Computed values

crystal & system & functional & remark & result \\
\hline
amorphous HfO$_{2}$ with 6.7 OH per 100 Å² of surface & HfCl4 adsorbed on a full inhibitor layer of butyltrihydroxysilane (bound by Si(nBu)(OH)3 + OH* → SiC4H11O3* + H2O; 4.2 per nm²), less one molecule per cell,, cell footprint 1.19 nm² & transition-state theory on r2SCAN+rVV10 & not checked against measurements; one patch of a glass that a learned potential made; the reference layer relaxed to a lower form; with estimated vibrations & Arrhenius desorption activation energy of the intact molecule at 250 °C 1.61 eV; lg(A/s⁻¹) for desorption of the undissociated molecule, T = 250 °C 17.3; log10 of the rate coefficient for molecular desorption in s⁻¹ at 150 °C -1.9; log10 of the rate coefficient for molecular desorption in s⁻¹ at 250 °C 1.8; log10 of the rate coefficient for molecular desorption in s⁻¹ at 350 °C 4.3 \\
clean (0001) facet of Ru & tris(tert-butoxy)(hydroxy)silane adsorbed on a full inhibitor layer of aniline (bound by aniline → C6H6N* + ½ H2; 1.9 per nm²), less one molecule per cell,, cell footprint 1.57 nm² & transition-state theory on rev-vdW-DF2//r2SCAN+rVV10 & not checked against measurements; with estimated vibrations & Arrhenius desorption activation energy of the intact molecule at 250 °C 1.67 eV; log10 of the rate coefficient for molecular desorption in s⁻¹ at 150 °C -0.7; log10 of the rate coefficient for molecular desorption in s⁻¹ at 250 °C 3.2; log10 of the rate coefficient for molecular desorption in s⁻¹ at 350 °C 5.7 \\